r²SCAN run on 4H-SiC:Be (P63mc, [Be] = 1.3×10²¹ cm⁻³, 2.78% of Si sites), r2SCAN cell dimensions of the dopant-free crystal, periodic neutral dopants, h site 4-fold coordinated by C, local point group 3m, spin-orbit effects excluded (remark: not checked against measurements; another form is close in energy, and other methods may prefer it) finished: proportion of the CBM wavefunction residing on Be = 0.2 %, CBM spin splitting (minority − majority) = 0.006 eV
LAK on r2SCAN geometries run on 3C polytype of SiC (F-43m) with beryllium substituting for 3.12% of the silicon at a dopant density of 1.5×10²¹ cm⁻³, neutral dopants in a periodic supercell, lattice constants fixed at the undoped r2SCAN values, 3m site symmetry, without SOC (remark: not checked against measurements; another form is close in energy, and other methods may prefer it) finished: proportion of the CBM wavefunction residing on Be = 0.7 %, CBM spin splitting (minority − majority) = 0.004 eV